Simulation summary

With r²SCAN+U, we obtain for triclinic CuTeF6 (P-1, no. 2) a computed band gap of 1.52 eV.
Calculations on Fe6Ga (R-3m) with r2SCAN yield a wavelength (dip in reflectance) of 410 nm and a reflectance (dip in reflectance) of 48 %.
With r2SCAN, we obtain for orthorhombic PtZnAl (Cmcm, no. 63) a colour CIELAB (L*) of 73, a colour CIELAB (a*) of 6, a colour CIELAB (b*) of -2 and a colour CIELAB (C*) of 6.
With r2SCAN, we obtain for orthorhombic Y2Co3Si5 (Ibam, no. 72) a volume of 14.7 Å³/atom.
With r²SCAN+rVV10, we obtain for orthorhombic TlAuPuTe3 (Cmcm, no. 63) a net moment of 0.00 μB/atom.
Calculations on ScMo2Al (P4mm) with r2SCAN yield a colour CIELAB (L*) of 81, a colour CIELAB (a*) of -4, a colour CIELAB (b*) of 4 and a colour CIELAB (C*) of 6.
With r2SCAN, we obtain for rhombohedral Zr2MnZn16 (R3m, no. 160) (remark: metallic, and in good metals electrons carry most of the heat) a bulk over shear modulus of 1.63, a longitudinal sound speed of 5.11 km/s, a transverse sound speed of 2.97 km/s, a mean sound speed of 3.29 km/s, a Debye temperature of 400 K and a minimum lattice thermal conductivity of 1.0 W/(m K).
Calculations on rhombohedral AgNi2IO6 (R3, no. 146) with r²SCAN+U yield a sizes of spin moments (with spin-orbit coupling, Ni) of 1.69 μB.
Calculations on rhombohedral Li3BaFeN3 (R-3, no. 148) with r²SCAN shifted to the HSE06 gap yield a computed onset above band gap of 0.02 eV, an onset of direct absorption at 10 per μm of 2.83 eV, a direct absorption at 589 nm of 0.00 per μm and an efficiency of an ideal solar cell 0.5 μm thick by direct absorption of 12.8 %.
Calculations on rhombohedral La4Mg3In (R-3m, no. 166) with r2SCAN yield an interband ε2 (3 eV) of 10 and an interband ε2 (5 eV) of 4.2.
Calculations on orthorhombic BiInSn2Se5 (Cmc21, no. 36) with r²SCAN+rVV10 yield an energy of formation of -0.49 eV/atom.
Calculations on monoclinic C3H7ClOSn (P21/c, no. 14) with r²SCAN+rVV10 yield a mean Bader basin volume (Sn) of 26.4 Å³, a mean Bader basin volume (H) of 6.6 Å³, a mean Bader basin volume (C) of 8.6 Å³, a mean Bader basin volume (O) of 13.2 Å³ and a mean Bader basin volume (Cl) of 31.9 Å³.
Calculations on rhombohedral FePt4 (R-3m, no. 166) with r2SCAN yield an electrons per atom (filled shells, Fe 3d) of 6.5, a band centre from the Fermi level (filled shells, Fe 3d) of -3.45 eV, an electrons per atom (filled shells, Pt 5d) of 9.0 and a band centre from the Fermi level (filled shells, Pt 5d) of -3.48 eV.
With r2SCAN, we obtain for monoclinic Sc6SnSi2Se3 (C2/m, no. 12) a reflectance (450 nm) of 38 %, a reflectance (550 nm) of 42 %, a reflectance (633 nm) of 43 % and a reflectance (650 nm) of 43 %.
Calculations on Sn4TeSe3 (Pm) with r²SCAN+rVV10 yield a mean Bader basin volume (Sn) of 24.5 Å³, a mean Bader basin volume (Te) of 36.4 Å³ and a mean Bader basin volume (Se) of 30.8 Å³.
Calculations on monoclinic FeCoPd2 (Cm, no. 8) with r2SCAN yield a magnetisation of 1.26 T and a spin polarisation at Fermi level of -50 %.